{"formula": "monoclinic SnGeSiN4", "sg": "Cm, no. 8", "xc": "r²SCAN", "conduction-band effective mass [mₑ]": 0.28}